Simulation summary

* triclinic NaSbV<sub>4</sub>O<sub>12</sub> in P-1, +3% biaxial strain in the (001) plane, other dimensions held: GGA-PBEsol mean nearest-neighbour distance 1.778 Å, d<sub>min</sub>(Sb–first shell) 2.203 Å, distance from Sb to its farthest first-shell neighbor 2.324 Å
* tetragonal CsNa<sub>2</sub>AsSe<sub>4</sub> in I-42m, on the lattice of CsNa2SbSe4: GGA-PBEsol mean nearest-neighbour distance 2.670 Å, mean bond length between the As site and its 4 nearest neighbours 2.342 Å
* tetragonal Ru<sub>2</sub>Al<sub>3</sub> in I4/mmm, -1.5% biaxial strain in the (001) plane, other dimensions held: r²SCAN mean nearest-neighbour distance 2.514 Å, d<sub>min</sub>(Ru–first shell) 2.487 Å, distance from Ru to its farthest first-shell neighbor 3.032 Å
* trigonal Ni<sub>3</sub>CuAl<sub>6</sub> in P3m1, +0.75% shear strain between [1-100] and [0001]: r²SCAN mean nearest-neighbour distance 2.408 Å, d<sub>min</sub>(Cu–first shell) 2.478 Å, distance from Cu to its farthest first-shell neighbor 2.731 Å